DFT results

(101)-oriented alpha-cristobalite SiO2 with 4.9 Q3 Si-OH surface sites per nm², band of the Si-O stretch of OH bonded to Hf and Si (one mode per cell) at the reacting site before the step O-HfBr3* + H2S → O-HfBr2(SH)* + HBr (earlier: HfBr4 binds at O-H and loses Br as HBr), computational cell 1.6 nm² in area by GGA-PBEsol → average length of the bonds undergoing the stretching vibration 1.687 Å
Si-O bond-breaking step for hydrogen silsesquioxane (cluster model SiH2(OSiH3)-OSiH3) reacting with H3PO4 in water, associative pathway, 3 additional explicit waters, etchant concentration 1 mol/L by PBE0-D3(BJ)/SMD//B3LYP-D4 (remark: this method missed its lab check) → free energy of the product complex with respect to the isolated reactants at 25 °C 23.6 kJ mol⁻¹
B on Si's site with added H near the interface of HfO2 on Si(001), 8.6 Å into the Si from interface 1, the upper (001) face of Si against HfO2 by r2SCAN meta-GGA (remark: one site in one model; not checked against measurements) → ΔE_rxn for passivation (ref. molecular H2, E_F at Si midgap, neg. = exothermic) 0.51 eV
P21/c HfO2 with 6.25% of the cations replaced by Ba and 6.25% by W, fully relaxed Hf28Ba2W2O64 supercell, one special quasi-random structure by DFT-LDA (remark: not checked against measurements) → mean optical dielectric constant 5.19